First-principles data

| Compound | Space group | Case | Method | Result |
|---|---|---|---|---|
| SSe₅Sn₃ | R3 | two-dimensional structure, 2-layer stack | PBE+D3(BJ) | average nearest-neighbor distance 2.667 Å; height difference Δz between the highest and lowest atoms 9.204 Å; average interlayer spacing 5.994 Å |
| GaHfZn | P6̄2m | - | LDA | calculated energy band gap 0.0 eV |